DFT results

compound & space group & case & method & result \\
\hline
monoclinic AlNbO$_{4}$ & - & ε_[010] = +1.5%, uniaxial & r2SCAN meta-GGA & E$_{strained}$ − E$_{unstrained}$ 2.283 meV per atom; axial stress under uniaxial loading (tensile positive) 4.136 GPa \\
Ag2InBS4 & I-4 & +3% biaxial strain in the (001) plane, other dimensions held & r2SCAN meta-GGA & E$_{strained}$ − E$_{unstrained}$ 16.62 meV per atom; half-trace of the in-plane stress tensor (compression negative) 4.083 GPa \\
C54 TiSi$_{2}$ & Fddd & +1% isotropic strain within the (010) plane & MACE-MPA-0 (machine-learned potential) & E$_{strained}$ − E$_{unstrained}$ 3.244 meV per atom; half-trace of the in-plane stress tensor (compression negative) 3.609 GPa \\
2H-CrS$_{2}$ & P6$_{3}$/mmc & +1.8% [11-20]/[0001] shear strain & DFT-LDA & E$_{strained}$ − E$_{unstrained}$ 0.107 meV per atom; shear stress τ 0.120 GPa \\
KNaCu$_{2}$Se$_{2}$ & P-3m1 & -3% isotropic strain within the (0001) plane & r2SCAN meta-GGA & E$_{strained}$ − E$_{unstrained}$ 20.89 meV per atom; half-trace of the in-plane stress tensor (compression negative) -5.425 GPa \\
YScAl2N4 & C2/m & +3% biaxial strain in the (001) plane & PET-OMat-S+D3(BJ) (machine-learned potential) & E$_{strained}$ − E$_{unstrained}$ 17.20 meV per atom; half-trace of the in-plane stress tensor (compression negative) 8.514 GPa \\
InGa$_{3}$As$_{3}$N & Pm & ε_[001] = +3.6%, uniaxial & HSE06 hybrid DFT & E$_{strained}$ − E$_{unstrained}$ 10.28 meV per atom; axial stress under uniaxial loading (tensile positive) 4.342 GPa \\
KPtO$_{6}$I & P312 & +0.75% isotropic strain within the (11-20) plane & r2SCAN meta-GGA & E$_{strained}$ − E$_{unstrained}$ 0.541 meV per atom; half-trace of the in-plane stress tensor (compression negative) 0.746 GPa \\